1. gaseous LaH2(NH2)⁺, doublet, rearranged, cation of: amidodihydridolanthanum: ωB97X-D3(BJ) energy of zero-point vibrations 1.136 eV, highest ν_harm 3571 1/cm
2. gaseous Fe(CO)(NO)2⁺, doublet, cation of: carbonyldinitrosyliron: ωB97X-D3(BJ) energy of zero-point vibrations 0.577 eV, harmonic wavenumber of the lowest-frequency vibration 22 1/cm, highest ν_harm 2336 1/cm
3. gaseous CrCl, name: chromium monochloride: ωB97X-D3(BJ) energy of zero-point vibrations 0.024 eV, harmonic vibrational frequency 387 1/cm
4. gaseous TiO⁺, doublet, cation of: titanium monoxide: ωB97X-D3(BJ) energy of zero-point vibrations 0.073 eV, harmonic vibrational frequency 1176 1/cm